Calculated properties

β-Sn (space group I41/amd), (001) surface, 8.9 Å film by PBE -> work function 4.20 eV; vs experiment: Sn (I41/amd): work function 4.39 eV (mean of literature values)
(10-11)-oriented NbCo6Ge6 surface (space group P6/mmm), 11.2 Å film by r²SCAN -> work function 4.92 eV
(10-11)-oriented epsilon-TaN surface (space group P-62m), 7.3 Å film by PBE -> work function 4.15 eV; vs experiment: TaN (phase not stated): work function 4.3 eV (film, approximate, gate metal)
(11-20)-oriented VWN2 surface (space group P-6m2), 4.2 Å film by PBE -> work function 4.15 eV